Calculated properties

4H-SiC, vacancy-assisted diffusion of substitutional tin on silicon sites, path: the lowest for long-range travel within one plane, charge 0; HSE06 hybrid DFT (remark: a rival form or path lies close; the supercell may bias an open shell's anisotropy; not checked against measurements); ΔP_min, lowest principal value of the transition-state elastic dipole tensor less the orientational average of the ground-state one (P > 0 for expansion) 6.8 eV; middle eigenvalue of ΔP = P_saddle − ⟨P_ground state⟩, with ⟨ ⟩ the average over orientations (positive for lattice expansion) 10.1 eV; largest principal value of the saddle-point elastic dipole tensor relative to the orientationally averaged ground-state dipole tensor (positive for lattice expansion) 35.4 eV
the gas-phase reaction AlCl2(OtBu) → AlCl2 + OtBu; PBE0-D3(BJ) (remark: not checked against measurements); reaction enthalpy for bond cleavage at 298 K 452.0 kJ mol⁻¹; entropy of reaction, ΔS_rxn (T = 298 K, P = 1 bar) 182 J/(mol K)
an isolated pair of neutral Al and Ba atoms, lowest electronic state found, spin-unrestricted; scalar-relativistic r²SCAN; S² expectation value at an internuclear distance of 1.2 Å 3.80; S² expectation value at an internuclear distance of 1.3 Å 0.79; S² expectation value at an internuclear distance of 1.4 Å 0.78; S² expectation value at an internuclear distance of 1.5 Å 0.78; S² expectation value at an internuclear distance of 1.6 Å 0.78; S² expectation value at an internuclear distance of 1.8 Å 0.78
P21/c monoclinic phase of HfO2 with In dopants on 6.25% of cation sites and Nb co-dopants on 6.25%, cell and ions relaxed to zero stress, single Hf28In2Nb2O64 SQS cell; HSE06 on r²SCAN+rVV10 geometries (remark: not checked against measurements); HOMO energy relative to the polar Pca2_1 phase, anion-aligned 0.03 eV; conduction band edge relative to that of the polar Pca21 phase, with levels aligned at the anions -0.06 eV
amorphous InGaZnO4, Zn atom (bonded to 4 O; to 5 O without the defect; 2.32 Å from the defect) at an O vacancy (charge +2; the missing O was bonded to 3 In and 1 Zn; nearest metals In at 2.2 Å, Zn at 2.3 Å, In at 2.4 Å, In at 2.6 Å and Ga at 3.1 Å); HSE06 on r²SCAN geometries (remark: such values missed their lab check; a learned potential made the glass); ⁶⁷Zn NMR quadrupolar coupling parameter C_Q -20.7 MHz
a 3-atom Pd cluster on bare α-Al2O3(0001), lowest form found, unreacted with the surface; DFT (PBEsol) (remark: the same calculation in r2SCAN+rVV10 missed its lab check; the flat form isn't level); energy per atom to break the cluster up completely into isolated adatoms on the surface 0.73 eV; ΔE for detaching one adatom to infinite separation on the surface 1.34 eV; formation energy per atom relative to the bulk metal 2.01 eV; E_b = (E_slab + n E_atom − E_cluster/slab)/n 2.43 eV
TiCl4 adsorbed on a free monolayer of MoS2, with one top S in 16 missing, coverage 0.72 per nm², intact; r²SCAN+rVV10; surface preparation energy (distortion to the adsorption geometry) 0.00 eV; deformation energy of the adsorbate 0.00 eV; interaction energy of adsorbate and substrate frozen in their adsorbed geometries -0.48 eV; nonlocal vdW term of the adsorption energy -0.35 eV; change in vibrational zero-point energy (ZPE) due to adsorption 0.01 eV; maximum harmonic frequency of the adsorbate 499 cm^-1
wz-Al0.67Sc0.33N with a cation-site Ga concentration of 16.7%, (0001) film, biaxial strain ε = -3%, one quasi-random cation arrangement in an Al24Sc16Ga8N48 cell; r²SCAN+rVV10 (remark: not checked against measurements); κ_⊥ (static, perpendicular to c, fixed strain) 9.46; static dielectric constant along c at fixed strain 11.27
bare Cu(111), Ge atom (in GeH3; bonded to 3 H, and to 3 Cu of the surface) of reacted GeH4 (split into GeH3 (on Cu) and H (on Cu)), coverage 1.14 per nm²; PBEsol ΔSCF on r²SCAN+rVV10 geometries (remark: not checked against measurements; a 3p hole stands in for the 3d one; other products may be lower); Ge 3d5/2 CLS relative to Ge coordinated to 4 H in an isolated GeH4 molecule, with the pre-adsorption surface work function added -2.59 eV
clean, flat bcc W(100) surface, primitive surface unit cell; r²SCAN + Boltzmann transport (remark: this method missed its lab check; the bare face reconstructs in a wider cell); degree of diffuse electron scattering, 1 - p (0 when purely specular) 0.671; surface-scattering contribution to the resistivity–thickness product per surface, thick-film limit 13.04 μΩ cm nm; unrelaxed 1 − p, with p the Fuchs specularity parameter (0 for specular reflection) 0.597; fully diffuse value of one surface's contribution to (ρ − ρ_0)d in a thick film 19.45 μΩ cm nm
a shorted capacitor of polar (Pca21) Hf0.5Zr0.5O2 (001) between Mo(110) electrodes, 8 cation planes thick, ordered alloy, bcc Mo strained to fit the film, abrupt single-domain model, polarization counted from cubic fluorite, with 1/2 O removed for each outermost cation at its top interface, polarized toward the top interface, at the interface that the polarization points away from; r²SCAN+rVV10 (remark: not checked against measurements); 2D density of Hf(film)···Mo(electrode) close contacts 12.6 per nm²; minimum distance between Hf in the film and Mo in the electrode 2.93 Å; average Hf(film)–Mo(electrode) contact distance 3.40 Å
polar Pca2₁ phase of ZrO2 with 6.25 cat.% Ge, (111) thin film, in-plane biaxial strain +1%, one Zr30Ge2O64 quasirandom supercell, homogeneous ferroelectric switching with the path passing through the tetragonal polymorph; r²SCAN+rVV10 (remark: this method missed its lab check; real films switch at far lower fields); intrinsic coercive field from max. dE/dP along the path, forward switching 9.0 MV/cm; E_c,int from the path's maximum slope, backward direction 6.5 MV/cm
gaseous SiOBr, name: bromooxosilicon; binary-encounter-Bethe (BEB) theory on Hartree-Fock orbitals with an ωB97M-V threshold (remark: not checked against measurements); total electron impact ionisation cross-section at 70 eV 7.72 Å²; total electron impact ionisation cross-section at 100 eV 7.48 Å²; total electron impact ionisation cross-section at 200 eV 5.89 Å²; total electron impact ionisation cross-section at 500 eV 3.43 Å²; total electron impact ionisation cross-section at 1000 eV 2.07 Å²
zinc-blende GeSi, Pd_Ge, ordered structure, neutral charge state; r2SCAN meta-GGA (remark: rough, as its electronic state depends on the k-points); Pd off-site displacement Δr 0.20 Å
amorphous oxide with a metal composition of In:Ga:Zn = 4:2:3, In atom (with a share of the trapped electrons; neighbours O at 2.06, 2.11, 2.22 and 2.36 Å; nearest metal In at 2.72 Å; 3.79 Å from the defect) at interstitial H (charge -1; as a hydroxyl; nearest metals Zn at 2.4 Å, Ga at 2.5 Å, Zn at 3.0 Å, In at 3.2 Å and Ga at 3.3 Å); LAK on r²SCAN geometries (remark: such values missed their lab check, which had only other elements; a learned potential made the glass; it may ionize in a larger cell; metals trap two of the electrons, and in HSE06 such forms are almost never as stable as charge +1; includes a lasting rearrangement of the glass); quadrupole coupling constant C_Q of ¹¹⁵In -213 MHz; η_Q 0.82
hydroxylated m-ZrO2(-111) surface (4.5 bridging OH/nm²), tricarbonyl(trimethylenemethane)ruthenium adsorbed on a full inhibitor layer of acetic acid (bound by AcOH + OH* → C2H3O2* + H2O; 4.5 per nm²), cell footprint 1.33 nm²; transition-state theory on r²SCAN+rVV10 (remark: not checked against measurements; with estimated vibrations); Arrhenius activation energy for molecular desorption (250 °C) 0.71 eV; log10 of the frequency factor for molecular desorption in s⁻¹ at 250 °C 17.8; 150 °C rate constant for desorption as the intact molecule, as log10(k/s⁻¹) 9.3; 250 °C rate constant for desorption as the intact molecule, as log10(k/s⁻¹) 11.0; 350 °C rate constant for desorption as the intact molecule, as log10(k/s⁻¹) 12.0